Simulation summary

- α-TeVO4 (P21/c), In substituting for V, 1 in 8: BEEF-vdW total magnetization of the cell 6.002 μ_B, maximum site-projected spin moment 0.994 μ_B
- TaPt2Ni(100) slab (Pmmn, orthorhombic), 6.6 Å film: SG4 density of states within about 0.2 eV of the Fermi energy 0.488 states/eV per atom
- Zr3GeO8 (I-42m), Ti substituting for Zr (8-fold site), 1 in 12: LDA (remark: doubtful: it includes the strain energy of another functional's geometry) substitution energy 2.27 eV
- CeY3S6(010) slab (P2_1/m, monoclinic), 3.9 Å film: MACE-MPA-0 (machine-learned potential) γ_surf 0.42 J/m²